Within r2SCAN, Pt$_{7}$AgSb$_{2}$ (space group I4/mmm) is found to have a bulk modulus of 187 GPa.